DFT results

anatase TiO2 in I41/amd, interstitial H by hybrid DFT (HSE06) -> donor level (1+/0) below Ec 0.00 eV